- gaseous WCl(NH2), name: amidochlorotungsten: binary-encounter-Bethe (BEB) theory on Hartree-Fock orbitals with an ωB97M-V threshold (remark: not checked against measurements; Hartree-Fock's electronic state may differ from DFT's; a ground state's spin is unsure) total electron impact ionisation cross-section at 8 eV 0.0188 Å², total electron impact ionisation cross-section at 10 eV 0.338 Å², total electron impact ionisation cross-section at 12 eV 0.946 Å², total electron impact ionisation cross-section at 15 eV 2.63 Å², total electron impact ionisation cross-section at 20 eV 5.27 Å², total electron impact ionisation cross-section at 30 eV 8.54 Å²
- gaseous CaMe2, name: dimethylcalcium: binary-encounter-Bethe (BEB) theory on Hartree-Fock orbitals with an ωB97M-V threshold (remark: not checked against measurements) total electron impact ionisation cross-section at 8 eV 0.137 Å², total electron impact ionisation cross-section at 10 eV 0.919 Å², total electron impact ionisation cross-section at 12 eV 1.85 Å², total electron impact ionisation cross-section at 15 eV 3.65 Å², total electron impact ionisation cross-section at 20 eV 6.35 Å², total electron impact ionisation cross-section at 30 eV 9.43 Å²
- gaseous 4-MeC6H4NH2, name: 4-methylaniline: binary-encounter-Bethe (BEB) theory on Hartree-Fock orbitals with an ωB97M-V threshold (remark: not checked against measurements) total electron impact ionisation cross-section at 8 eV 0.0816 Å², total electron impact ionisation cross-section at 10 eV 0.743 Å², total electron impact ionisation cross-section at 12 eV 1.57 Å², total electron impact ionisation cross-section at 15 eV 3.11 Å², total electron impact ionisation cross-section at 20 eV 6.60 Å², total electron impact ionisation cross-section at 30 eV 12.0 Å²
- gaseous Ta(OEt)3, name: triethoxotantalum: binary-encounter-Bethe (BEB) theory on Hartree-Fock orbitals with an ωB97M-V threshold (remark: not checked against measurements; Hartree-Fock's electronic state may differ from DFT's) total electron impact ionisation cross-section at 8 eV 1.23 Å², total electron impact ionisation cross-section at 10 eV 2.14 Å², total electron impact ionisation cross-section at 12 eV 2.86 Å², total electron impact ionisation cross-section at 15 eV 4.85 Å², total electron impact ionisation cross-section at 20 eV 9.77 Å², total electron impact ionisation cross-section at 30 eV 17.5 Å²